Calculated properties

MgNiP2O7 in C2, no. 5 was studied in HSE06, where its electronic permittivity equals 2.84, its refractive index equals 1.69, its birefringence equals 0.022, its reflectance below the gap equals 0.065 and its electronic polarisability equals 10.6 Å³ per formula unit.
GeTe2F12 in Pnnm, no. 58 was studied in r2SCAN, where its electronic permittivity equals 2.18, its ionic permittivity equals 4.71, its refractive index equals 1.47, its birefringence equals 0.097, its reflectance below the gap equals 0.037 and its electronic polarisability equals 16.4 Å³ per formula unit.
Within HSE06, BaYS2F in P4/mmm, no. 123 is found to have an electronic permittivity of 4.39, a refractive index of 2.09, a birefringence of 0.231, a reflectance below the gap of 0.125 and an electronic polarisability of 15.5 Å³ per formula unit.
BaAuSF in Cmme, no. 67 was studied in HSE06, where its electronic permittivity equals 4.80, its refractive index equals 2.19, its birefringence equals 0.400, its reflectance below the gap equals 0.139 and its electronic polarisability equals 11.9 Å³ per formula unit.
lithium phosphinate in C2/m, no. 12 was studied in r2SCAN and r2SCAN+rVV10 (remark: has imaginary modes), where its electronic permittivity equals 2.20, its refractive index equals 1.48, its birefringence equals 0.067, its reflectance below the gap equals 0.038, its electronic polarisability equals 4.99 Å³ per formula unit and its highest polar longitudinal frequency equals 2403 cm-1.
Ga5O7(OH) in P63mc was studied in r2SCAN, where its electronic permittivity equals 3.78, its ionic permittivity equals 7.69, its refractive index equals 1.94, its birefringence equals 0.050, its reflectance below the gap equals 0.103 and its electronic polarisability equals 15.3 Å³ per formula unit.
ZnInRhO4 in Imma, no. 74 was studied in HSE06, where its electronic permittivity equals 4.67, its refractive index equals 2.16, its birefringence equals 0.112, its reflectance below the gap equals 0.135 and its electronic polarisability equals 10.9 Å³ per formula unit.
Ga2GeTe4 in I-4, no. 82 was studied in HSE06, where its electronic permittivity equals 10.5, its refractive index equals 3.24, its birefringence equals 0.295, its reflectance below the gap equals 0.279 and its electronic polarisability equals 41.9 Å³ per formula unit.
Within HSE06, pyrochlore Nd2Pt2O7 is found to have an electronic permittivity of 5.99, a refractive index of 2.45, a birefringence of 0.000, a reflectance below the gap of 0.176 and an electronic polarisability of 21.1 Å³ per formula unit.
MnInTeO6 in Pc was studied in HSE06, where its electronic permittivity equals 4.52, its refractive index equals 2.13, its birefringence equals 0.180, its reflectance below the gap equals 0.130 and its electronic polarisability equals 13.5 Å³ per formula unit.
Within HSE06, BaGa2Se4 in Cccm, no. 66 is found to have an electronic permittivity of 5.36, a refractive index of 2.31, a birefringence of 0.244, a reflectance below the gap of 0.157 and an electronic polarisability of 28.3 Å³ per formula unit.
Within r2SCAN, La2NTeF in I-4m2, no. 119 is found to have an electronic permittivity of 6.96, an ionic permittivity of 26.5, a refractive index of 2.64, a birefringence of 0.134, a reflectance below the gap of 0.203 and an electronic polarisability of 18.1 Å³ per formula unit.